Computed values

## Hf₂S₃ (space group R3̄, No. 148), (112̄0) slab, film thickness 9.1 Å
r2SCAN results
workfunction: 4.52 eV